We ran GGA-PBEsol on BaCa [Pm-3m] and found that its average volume per atom is 49.5 Å^3/atom.